Simulation summary

At the optB88-vdW//rev-vdW-DF2 level, the reaction TaCp(NH)(CO)2* → TaCp(CO)2* + NH* on N-terminated ε-TaN(10-11) (remark: this method puts whole depositions too far uphill; a pose with a barely broken bond is lower) shows a ΔrE for separately adsorbed species of -0.25 eV.
At the r2SCAN level, an O atom (bonded to 3 In and 1 Ga; 3.77 Å from the defect) at interstitial H (charge -1; as H on metal; nearest metals In at 1.8 Å, In at 1.9 Å, In at 2.9 Å, In at 3.2 Å and In at 3.3 Å) in indium gallium oxide (amorphous, 3 In per 1 Ga) (remark: not checked against measurements; a learned potential made the glass; usually not the lowest form at this charge; without the cell's charged background, about 0.2 eV higher per unit of positive charge; with the core hole its sign may differ) shows an initial-state O 1s core-level binding energy shift relative to the O average in the defect-free film of -0.66 eV and a defect-induced initial-state shift in the O 1s binding energy of the same atom of -0.07 eV.
At the r²SCAN+rVV10//rev-vdW-DF2 level, *Si₂H₆ → *SiH₃SiH₂ + *H on Ru(101̄5) predosed with silicon to 5.9 atoms nm⁻² (in-plane cell area 1.35 nm²) (remark: the same calculation in rev-vdW-DF2 missed its lab check on clean surfaces' barriers; an adsorbate has partly split; an adsorbed state may be short-lived; it may split as it lands) shows an energy barrier for the surface reaction from the adsorbed initial state of 0.02 eV.
According to PBEsol, monoclinic P21/c HfO₂ with 6.25% cation-site Sr doping and 3.12% of O sites vacant for charge compensation (εxx = εyy = -2% referred to the polar phase's (001) plane, this phase's own lowest-energy orientation, one SQS realization, Hf₃₀Sr₂O₆₂) (remark: not checked against measurements) has an energy relative to the polar orthorhombic Pca2_1 film of -6.0 meV per formula unit.